Computed values

| Crystal | Space group | Method | Result |
|---|---|---|---|
| Ti7FeCo5 | Cm | PBEsol | mean distance from Co to its 12 nearest neighbours 2.581 Å; mean distance from Fe to its 12 nearest neighbours 2.578 Å |
| CoNiPt2 | P-1 | PBEsol | mean distance from Co to its 12 nearest neighbours 2.622 Å |
| Fe6Pd8CoNi | Cmmm | PBEsol | mean distance from Co to its 12 nearest neighbours 2.641 Å |
| FeCoPt4Ni6 | Immm | r2SCAN | mean distance from Co to its 12 nearest neighbours 2.573 Å |